[r2SCAN+rVV10] Rb2CoPt2Se4 [C2/m, monoclinic]: average Bader volume of Rb = 28.0 Å3, average Bader volume of Co = 14.2 Å3, average Bader volume of Pt = 23.3 Å3, average Bader volume of Se = 29.8 Å3
[r²SCAN] Sc4Pb2N [I4/mmm, tetragonal]: average Bader volume of Sc = 12.2 Å3, average Bader volume of Pb = 41.7 Å3, average Bader volume of N = 14.5 Å3
[r2SCAN+rVV10] Cs3AsCl6 [P21/c, monoclinic]: average Bader volume of Cs = 38.9 Å3, average Bader volume of As = 13.9 Å3, average Bader volume of Cl = 34.7 Å3
[r²SCAN] Sc3P2Se [P-3m1, trigonal]: average Bader volume of Sc = 10.8 Å3, average Bader volume of P = 27.2 Å3, average Bader volume of Se = 29.2 Å3
[r2SCAN+rVV10] RbLiCe2Se4 [Cmcm]: average Bader volume of Rb = 28.4 Å3, average Bader volume of Li = 3.6 Å3, average Bader volume of Ce = 21.6 Å3, average Bader volume of Se = 39.7 Å3
[r²SCAN] La2MgRhO6 [P-1, triclinic]: average Bader volume of La = 17.6 Å3, average Bader volume of Mg = 4.3 Å3, average Bader volume of Rh = 10.3 Å3, average Bader volume of O = 12.0 Å3
[r²SCAN] Ni8As2P [C2/m]: average Bader volume of Ni = 10.5 Å3, average Bader volume of As = 14.2 Å3, average Bader volume of P = 12.3 Å3
[r²SCAN] Pd7AuAs2 [I4/mmm, tetragonal]: average Bader volume of Pd = 16.5 Å3, average Bader volume of Au = 18.0 Å3, average Bader volume of As = 14.4 Å3
[r²SCAN] La2Pt8As [Amm2, orthorhombic]: average Bader volume of La = 20.1 Å3, average Bader volume of Pt = 19.2 Å3, average Bader volume of As = 15.3 Å3
[r²SCAN] Sr2Pt9Al16 [Immm, orthorhombic]: average Bader volume of Sr = 17.8 Å3, average Bader volume of Pt = 34.3 Å3, average Bader volume of Al = 7.2 Å3
[r2SCAN+rVV10] Re2Te3Se [P-1, triclinic]: average Bader volume of Re = 16.1 Å3, average Bader volume of Te = 30.2 Å3, average Bader volume of Se = 25.7 Å3
[r²SCAN] arsenopyrite FeAsS: average Bader volume of Fe = 9.7 Å3, average Bader volume of As = 16.7 Å3, average Bader volume of S = 16.2 Å3
[r²SCAN] LiBaZr2F11 [I4/m]: average Bader volume of Li = 3.3 Å3, average Bader volume of Ba = 23.7 Å3, average Bader volume of Zr = 9.2 Å3, average Bader volume of F = 13.0 Å3
[r2SCAN+rVV10] InTe2 [C2/m, monoclinic]: average Bader volume of In = 20.9 Å3, average Bader volume of Te = 38.4 Å3
[r2SCAN+rVV10] Ba5Sb9 [Fdd2, orthorhombic]: average Bader volume of Ba = 30.1 Å3, average Bader volume of Sb = 41.8 Å3
[r2SCAN+U] Cs2Pu(PO4)2 [P-3m1, trigonal]: average Bader volume of Cs = 37.0 Å3, average Bader volume of Pu = 16.6 Å3, average Bader volume of P = 2.8 Å3, average Bader volume of O = 18.0 Å3